amorphous InGaZnO4, O atom (bonded to 2 In, 1 Ga and 1 Zn at 1.93 to 2.20 Å), defect-free, quenched sample 7; LAK on r2SCAN geometries (remark: such values missed their lab check; a learned potential made the glass); C_Q(¹⁷O) 2.56 MHz
amorphous In-Ga-Zn-O (In:Ga:Zn = 3:2:1), O atom (bonded to 3 In and 1 Ga at 1.92 to 2.18 Å), quenched structure 1, no defects; HSE06 on r2SCAN geometries (remark: such values missed their lab check; a learned potential made the glass); C_Q(¹⁷O) 2.31 MHz
amorphous oxide of In and Ga in the atomic ratio 1:5, O atom (bonded to 3 Ga; 3.70 Å from the defect) at an O vacancy holding one H (charge -1; as H on metal; the missing O was bonded to 1 In and 2 Ga; nearest metals Ga at 1.9 Å, In at 2.0 Å, Ga at 2.4 Å, Ga at 3.4 Å and Ga at 3.6 Å); HSE06 on r2SCAN geometries (remark: such values missed their lab check; a learned potential made the glass; metals trap two of the electrons, and in HSE06 such forms are almost never as stable as charge +1); C_Q(¹⁷O) 6.05 MHz
amorphous In-Ga-Zn oxide (In:Ga:Zn = 2:1:1), O atom (neighbours Zn at 1.87 Å (which has 4 O), In at 2.16 Å (6 O), In at 2.25 Å (5 O), In at 2.26 Å (5 O); 2.75 Å from the defect) at an O vacancy (charge +2; the missing O was bonded to 3 In and 1 Zn; nearest metals In at 2.2 Å, In at 2.2 Å, In at 2.4 Å, Zn at 2.9 Å and In at 3.6 Å); DFT-r2SCAN (remark: such values missed their lab check; a learned potential made the glass; includes a lasting rearrangement of the glass); C_Q(¹⁷O) 0.41 MHz; quadrupolar asymmetry parameter η_Q 0.64
amorphous In-Ga-Zn-O (In:Ga:Zn = 2:2:1), O atom (bonded to 3 In and 1 Zn at 1.91 to 2.25 Å), quenched structure 1, no defects; LAK on r2SCAN geometries (remark: such values missed their lab check; a learned potential made the glass); C_Q(¹⁷O) -2.63 MHz
amorphous In-Ga-Zn-O (In:Ga:Zn = 1:1:4), O atom (bonded to 1 In, 1 Ga and 1 Zn; 2.87 Å from the defect) at interstitial H (charge -1; as a hydroxyl; nearest metals Zn at 2.2 Å, Zn at 2.3 Å, In at 2.5 Å, Zn at 2.7 Å and Zn at 2.9 Å); DFT-r2SCAN (remark: such values missed their lab check; a learned potential made the glass; metals trap two of the electrons, and in HSE06 such forms are almost never as stable as charge +1; includes a lasting rearrangement of the glass); C_Q(¹⁷O) 4.73 MHz; quadrupolar asymmetry parameter η_Q 0.13
amorphous oxide of In and Ga in the atomic ratio 1:1, O atom (bonded to 3 Ga at 1.90 to 1.96 Å), quenched structure 2, no defects; HSE06 on r2SCAN geometries (remark: such values missed their lab check; a learned potential made the glass); C_Q(¹⁷O) 4.58 MHz
amorphous oxide of In and Zn in the atomic ratio 1:2, O atom (neighbours Zn at 1.90 Å (which has 4 O), Zn at 1.91 Å (4 O), Zn at 1.93 Å (3 O); 3.62 Å from the defect) at an O vacancy holding one H (charge -1; as H on metal; the missing O was bonded to 1 In and 3 Zn; nearest metals In at 1.9 Å, Zn at 1.9 Å, Zn at 2.3 Å, Zn at 2.4 Å and Zn at 3.6 Å); LAK on r2SCAN geometries (remark: such values missed their lab check; a learned potential made the glass; it may ionize in a larger cell; metals trap two of the electrons, and in HSE06 such forms are almost never as stable as charge +1); C_Q(¹⁷O) 4.64 MHz; quadrupolar asymmetry parameter η_Q 0.41
amorphous In-Ga-Zn-O (In:Ga:Zn = 2:1:3), O atom (bonded to 3 In and 1 Zn; to 2 In and 1 Zn without the defect; 2.62 Å from the defect) at an O vacancy holding two H (charge 0; as two H on metals; the missing O was bonded to 1 In and 2 Zn; nearest metals Zn at 2.2 Å, In at 2.2 Å, Zn at 2.4 Å, In at 2.9 Å and Zn at 3.2 Å); HSE06 on r2SCAN geometries (remark: such values missed their lab check; a learned potential made the glass); C_Q(¹⁷O) 3.73 MHz
amorphous In-Ga-Zn-O (In:Ga:Zn = 4:1:1), O atom (bonded to 2 In and 1 Ga; 3.86 Å from the defect) at interstitial H (charge +1; as a hydroxyl; nearest metals In at 2.4 Å, In at 2.8 Å, In at 2.8 Å, In at 2.9 Å and Ga at 3.0 Å); LAK on r2SCAN geometries (remark: such values missed their lab check; a learned potential made the glass); C_Q(¹⁷O) 4.81 MHz
amorphous In-Ga-Zn oxide (In:Ga:Zn = 5:1:6), O atom (bonded to 2 In and 1 Ga; to 1 In, 1 Ga and 2 Zn without the defect; 3.30 Å from the defect) at an O vacancy (charge 0; the missing O was bonded to 1 In, 1 Ga and 2 Zn; nearest metals Ga at 1.5 Å, In at 2.0 Å, Zn at 2.1 Å, Zn at 2.8 Å and Zn at 2.9 Å); DFT-r2SCAN (remark: such values missed their lab check; a learned potential made the glass); C_Q(¹⁷O) 5.85 MHz; quadrupolar asymmetry parameter η_Q 0.16
amorphous oxide of In and Zn in the atomic ratio 1:3, O atom (bonded to 1 In and 3 Zn at 1.95 to 2.28 Å), quenched structure 4, no defects; LAK on r2SCAN geometries (remark: such values missed their lab check; a learned potential made the glass); C_Q(¹⁷O) 3.08 MHz
amorphous In-Ga-Zn oxide (In:Ga:Zn = 3:1:2), O atom (bonded to 1 In and 3 Zn; 3.35 Å from the defect) at an O vacancy (charge +2; the missing O was bonded to 3 In and 1 Zn; nearest metals Zn at 1.9 Å, In at 1.9 Å, In at 2.6 Å, In at 2.9 Å and In at 3.0 Å); DFT-r2SCAN (remark: such values missed their lab check; a learned potential made the glass); C_Q(¹⁷O) 2.68 MHz; quadrupolar asymmetry parameter η_Q 0.75
amorphous oxide of In and Zn in the atomic ratio 1:1, O atom (bonded to 1 In and 3 Zn; 3.95 Å from the defect) at interstitial H (charge +1; as a hydroxyl; nearest metals Zn at 2.5 Å, In at 2.6 Å, In at 2.6 Å, Zn at 2.6 Å and Zn at 2.9 Å); HSE06 on r2SCAN geometries (remark: such values missed their lab check; a learned potential made the glass; includes a lasting rearrangement of the glass); C_Q(¹⁷O) -1.65 MHz
amorphous In-Ga-Zn-O (In:Ga:Zn = 4:2:3), O atom (bonded to 1 In and 3 Zn; 3.00 Å from the defect) at an O vacancy holding two H (charge +2; as one H on metal and a hydroxyl; the missing O was bonded to 1 In, 1 Ga and 2 Zn; nearest metals Ga at 1.8 Å, Zn at 2.1 Å, In at 2.5 Å, Zn at 2.9 Å and Zn at 3.5 Å); HSE06 on r2SCAN geometries (remark: such values missed their lab check; a learned potential made the glass); C_Q(¹⁷O) 1.94 MHz
amorphous form of Ga2O3, O atom (bonded to 3 Ga; to 4 Ga without the defect; 3.57 Å from the defect) at interstitial H (charge +1; as a hydroxyl; nearest metals Ga at 2.4 Å, Ga at 2.5 Å, Ga at 2.7 Å, Ga at 3.1 Å and Ga at 3.3 Å); LAK on r2SCAN geometries (remark: such values missed their lab check; a learned potential made the glass; includes a lasting rearrangement of the glass); C_Q(¹⁷O) 4.92 MHz
amorphous oxide of In and Zn in the atomic ratio 2:1, O atom (neighbours Zn at 1.99 Å (which has 4 O), In at 2.13 Å (5 O), In at 2.19 Å (7 O), In at 2.37 Å (5 O); 2.57 Å from the defect) at an O vacancy holding two H (charge 0; as two H on metals; the missing O was bonded to 4 In; nearest metals In at 2.1 Å, In at 2.2 Å, In at 2.7 Å, In at 3.0 Å and In at 3.5 Å); HSE06 on r2SCAN geometries (remark: such values missed their lab check; a learned potential made the glass; the structure isn't a minimum in HSE06); C_Q(¹⁷O) -1.87 MHz; quadrupolar asymmetry parameter η_Q 0.15
amorphous oxide of Ga and Zn in the atomic ratio 1:5, O atom (bonded to 2 Ga and 2 Zn at 1.86 to 2.06 Å), quenched structure 2, no defects; LAK on r2SCAN geometries (remark: such values missed their lab check; a learned potential made the glass); C_Q(¹⁷O) -2.05 MHz
amorphous In-Ga-Zn-O (In:Ga:Zn = 1:2:1), O atom (bonded to 3 Ga at 1.89 to 1.98 Å), quenched structure 3, no defects; r2SCAN with semicore states (remark: such values missed their lab check; a learned potential made the glass); C_Q(¹⁷O) 4.48 MHz
amorphous In-Ga-Zn-O (In:Ga:Zn = 1:3:2), O atom (bonded to 1 Ga and 3 Zn; 3.00 Å from the defect) at an O vacancy holding one H (charge +1; as H on metal; the missing O was bonded to 1 In, 1 Ga and 2 Zn; nearest metals Ga at 1.7 Å, Zn at 2.1 Å, Zn at 2.3 Å, In at 2.8 Å and Ga at 3.5 Å); HSE06 on r2SCAN geometries (remark: such values missed their lab check; a learned potential made the glass); C_Q(¹⁷O) 2.90 MHz
amorphous form of In2O3, O atom (neighbours In at 2.18 Å (which has 5 O), In at 2.19 Å (5 O), In at 2.21 Å (5 O), In at 2.24 Å (6 O); 2.32 Å from the defect) at interstitial H (charge -1; as H on metal; nearest metals In at 1.7 Å, In at 2.0 Å, In at 3.0 Å, In at 3.1 Å and In at 3.1 Å); HSE06 on r2SCAN geometries (remark: such values missed their lab check; a learned potential made the glass; usually not the lowest form at this charge; includes a lasting rearrangement of the glass); C_Q(¹⁷O) -1.56 MHz; quadrupolar asymmetry parameter η_Q 0.74
amorphous In-Ga-Zn-O (In:Ga:Zn = 2:3:1), O atom (bonded to 3 In and 1 Ga; 2.96 Å from the defect) at interstitial H (charge -1; as a hydroxyl; nearest metals Ga at 2.5 Å, In at 2.5 Å, Ga at 2.6 Å, Ga at 3.0 Å and Ga at 3.0 Å); LAK on r2SCAN geometries (remark: such values missed their lab check; a learned potential made the glass; it may ionize in a larger cell; metals trap two of the electrons, and in HSE06 such forms are almost never as stable as charge +1); C_Q(¹⁷O) 3.03 MHz
amorphous In-Ga-Zn oxide (In:Ga:Zn = 3:1:1), O atom (bonded to 2 In and 1 Ga; 3.03 Å from the defect) at an O vacancy (charge 0; the missing O was bonded to 2 In and 2 Zn; nearest metals In at 1.8 Å, Zn at 2.0 Å, Zn at 2.1 Å, In at 2.4 Å and Zn at 3.2 Å); LAK on r2SCAN geometries (remark: such values missed their lab check; a learned potential made the glass; the sign means little, as η is near 1); C_Q(¹⁷O) 1.77 MHz